DFT results

| formula | space group | case | functional | result |
|---|---|---|---|---|
| YMo0.75Mn0.25B4 | Pbam | random alloy | r²SCAN | E_mix 19.2 meV/atom; regular solution parameter Ω 0.614 eV per shared site; D_calc 5.82 g/cc; relative excess volume V^E/V_Vegard 0.0 % |
| Ce₀.₅Ca₀.₅Rh₂ | Fd-3m, no. 227 | substitutionally disordered alloy | r²SCAN | E_mix -19.2 meV/atom; regular solution parameter Ω -0.231 eV per shared site; net spin magnetization 0.00 μB per atom; D_calc 9.26 g/cc; relative excess volume V^E/V_Vegard -0.6 % |
| Pt0.762W0.238Se2 | P-3m1 | random alloy | r2SCAN+rVV10 | E_mix 19.8 meV/atom; regular solution parameter Ω 0.327 eV per shared site; D_calc 8.79 g/cc; relative excess volume V^E/V_Vegard 4.0 % |
| Sr₂V₀.₇₅Ti₀.₂₅O₄ | I4/mmm, no. 139 | substitutionally disordered alloy | r2SCAN+U | E_mix -1.3 meV/atom; regular solution parameter Ω -0.047 eV per shared site; net spin magnetization 0.00 μB per atom; D_calc 5.12 g/cc; relative excess volume V^E/V_Vegard 0.0 % |
| Co1.5Fe0.5B | I4/mcm | random alloy | r²SCAN | E_mix -6.7 meV/atom; regular solution parameter Ω -0.054 eV per shared site; net spin magnetization 1.08 μB per atom; D_calc 8.05 g/cc; relative excess volume V^E/V_Vegard 0.0 % |
| Sr0.917Ca0.083Ta2O6 | Pnma | random alloy | r²SCAN | E_mix 1.4 meV/atom; regular solution parameter Ω 0.161 eV per shared site; D_calc 7.62 g/cc; relative excess volume V^E/V_Vegard 0.0 % |
| PbSe0.111S0.889 | Fm-3m | random alloy | r2SCAN+rVV10 | E_mix 2.4 meV/atom; regular solution parameter Ω 0.049 eV per shared site; D_calc 7.65 g/cc; relative excess volume V^E/V_Vegard 0.0 % |
| Sr₀.₇₅Ca₀.₂₅SnO₃ | Pnma, no. 62 | substitutionally disordered alloy | r²SCAN | E_mix 8.0 meV/atom; regular solution parameter Ω 0.213 eV per shared site; D_calc 6.17 g/cc; relative excess volume V^E/V_Vegard 0.2 % |
| WS₀.₀₆₇Te₁.₉₃₃ | P6₃/mmc, no. 194 | substitutionally disordered alloy | r2SCAN+rVV10 | E_mix 4.2 meV/atom; regular solution parameter Ω 0.197 eV per shared site; D_calc 9.39 g/cc; relative excess volume V^E/V_Vegard 0.3 % |
| Zr₀.₅Hf₀.₅S₃ | P2₁/m, no. 11 | substitutionally disordered alloy | r2SCAN+rVV10 | E_mix 0.1 meV/atom; regular solution parameter Ω 0.002 eV per shared site; D_calc 4.63 g/cc; relative excess volume V^E/V_Vegard 0.1 % |
| Mg₀.₇₅Ni₀.₂₅PdF₆ | R-3, no. 148 | substitutionally disordered alloy | r2SCAN+U | E_mix 0.3 meV/atom; regular solution parameter Ω 0.011 eV per shared site; net spin magnetization 0.06 μB per atom; D_calc 4.41 g/cc; relative excess volume V^E/V_Vegard -0.1 % |
| V1.5Mo1.5Si | Pm-3n | random alloy | r²SCAN | E_mix -69.3 meV/atom; regular solution parameter Ω -0.370 eV per shared site; net spin magnetization 0.00 μB per atom; D_calc 7.55 g/cc; relative excess volume V^E/V_Vegard -0.1 % |
| CoSn₀.₅Pt₀.₅F₆ | R-3, no. 148 | substitutionally disordered alloy | r2SCAN+U | E_mix 1.0 meV/atom; regular solution parameter Ω 0.031 eV per shared site; net spin magnetization 0.38 μB per atom; D_calc 5.34 g/cc; relative excess volume V^E/V_Vegard -0.4 % |
| MoSe₀.₇₄₃S₁.₂₅₇ | R3m, no. 160 | substitutionally disordered alloy | r2SCAN+rVV10 | E_mix 2.2 meV/atom; regular solution parameter Ω 0.014 eV per shared site; D_calc 5.65 g/cc; relative excess volume V^E/V_Vegard 0.6 % |
| Sb1.875Y0.125S3 | Pnma | random alloy | r2SCAN+rVV10 | E_mix 6.9 meV/atom; regular solution parameter Ω 0.293 eV per shared site; D_calc 4.56 g/cc; relative excess volume V^E/V_Vegard -0.2 % |
| Ti₀.₂₆₇Hf₀.₇₃₃S₃ | P2₁/m, no. 11 | substitutionally disordered alloy | r2SCAN+rVV10 | E_mix 5.4 meV/atom; regular solution parameter Ω 0.110 eV per shared site; D_calc 4.98 g/cc; relative excess volume V^E/V_Vegard 0.4 % |
| Sr₀.₅₁₄Sn₀.₄₈₆Te | Fm-3m, no. 225 | substitutionally disordered alloy | r2SCAN+rVV10 | E_mix 40.1 meV/atom; regular solution parameter Ω 0.321 eV per shared site; D_calc 5.50 g/cc; relative excess volume V^E/V_Vegard 1.2 % |
| Ca₀.₃₆₉Ba₀.₆₃₁O | Fm-3m, no. 225 | substitutionally disordered alloy | r²SCAN | E_mix 90.0 meV/atom; regular solution parameter Ω 0.773 eV per shared site; D_calc 5.24 g/cc; relative excess volume V^E/V_Vegard 1.8 % |
| CdSe₀.₁₁₄S₀.₈₈₆ | P6₃mc, no. 186 | substitutionally disordered alloy | r2SCAN+rVV10 | E_mix 1.6 meV/atom; regular solution parameter Ω 0.032 eV per shared site; D_calc 4.90 g/cc; relative excess volume V^E/V_Vegard 0.0 % |
| Tb₀.₅Nb₀.₅B₂ | P6/mmm, no. 191 | substitutionally disordered alloy | r²SCAN | E_mix -40.9 meV/atom; regular solution parameter Ω -0.491 eV per shared site; D_calc 7.76 g/cc; relative excess volume V^E/V_Vegard -1.6 % |
| Y₀.₂₅Ta₀.₇₅B₂ | P6/mmm, no. 191 | substitutionally disordered alloy | r²SCAN | E_mix -30.9 meV/atom; regular solution parameter Ω -0.494 eV per shared site; D_calc 10.27 g/cc; relative excess volume V^E/V_Vegard -1.4 % |
| LaY₀.₃₇₅V₀.₆₂₅O₃ | Pnma, no. 62 | substitutionally disordered alloy | r2SCAN+U | E_mix 38.2 meV/atom; regular solution parameter Ω 0.815 eV per shared site; D_calc 6.26 g/cc; relative excess volume V^E/V_Vegard 0.8 % |
| In₀.₁₂₃Sc₀.₈₇₇N | Fm-3m, no. 225 | substitutionally disordered alloy | r²SCAN | E_mix 15.6 meV/atom; regular solution parameter Ω 0.289 eV per shared site; D_calc 4.86 g/cc; relative excess volume V^E/V_Vegard 0.1 % |
| CoSnTa | I4/mcm, no. 140 | substitutionally disordered alloy | r²SCAN | E_mix 61.8 meV/atom; regular solution parameter Ω 0.371 eV per shared site; D_calc 12.11 g/cc; relative excess volume V^E/V_Vegard -1.7 % |
| Mo0.75W0.25Se2 | P63/mmc | random alloy | r2SCAN+rVV10 | E_mix -1.0 meV/atom; regular solution parameter Ω -0.016 eV per shared site; D_calc 7.39 g/cc; relative excess volume V^E/V_Vegard 0.0 % |
| In₃Te₃Se | R-3m, no. 166 | substitutionally disordered alloy | r2SCAN+rVV10 | E_mix 9.2 meV/atom; regular solution parameter Ω 0.086 eV per shared site; D_calc 6.45 g/cc; relative excess volume V^E/V_Vegard 0.7 % |
| Hf₂Ge₀.₇₅Ni₀.₂₅ | I4/mcm, no. 140 | substitutionally disordered alloy | r²SCAN | E_mix 28.3 meV/atom; regular solution parameter Ω 0.452 eV per shared site; net spin magnetization 0.00 μB per atom; D_calc 12.47 g/cc; relative excess volume V^E/V_Vegard 0.5 % |
| Fe₀.₇₅Zn₀.₂₅Cr₂O₄ | Fd-3m, no. 227 | substitutionally disordered alloy | r2SCAN+U | E_mix 1.8 meV/atom; regular solution parameter Ω 0.068 eV per shared site; net spin magnetization 0.43 μB per atom; D_calc 5.10 g/cc; relative excess volume V^E/V_Vegard 0.1 % |
| Co2FeGa0.5Si0.5 | Fm-3m | random alloy | r²SCAN | E_mix -19.6 meV/atom; regular solution parameter Ω -0.314 eV per shared site; net spin magnetization 1.38 μB per atom; D_calc 8.28 g/cc; relative excess volume V^E/V_Vegard -0.2 % |
| MgSiAs₀.₇₃₃P₁.₂₆₇ | I-42d, no. 122 | substitutionally disordered alloy | r²SCAN | E_mix 4.1 meV/atom; regular solution parameter Ω 0.036 eV per shared site; D_calc 2.80 g/cc; relative excess volume V^E/V_Vegard -0.1 % |
| CuB₀.₃₇₅Ga₀.₆₂₅S₂ | I-42d, no. 122 | substitutionally disordered alloy | r²SCAN | E_mix 29.9 meV/atom; regular solution parameter Ω 0.510 eV per shared site; D_calc 4.33 g/cc; relative excess volume V^E/V_Vegard 0.1 % |
| CuB₀.₆₂₅Ga₀.₃₇₅S₂ | I-42d, no. 122 | substitutionally disordered alloy | r²SCAN | E_mix 32.4 meV/atom; regular solution parameter Ω 0.553 eV per shared site; D_calc 4.25 g/cc; relative excess volume V^E/V_Vegard 0.1 % |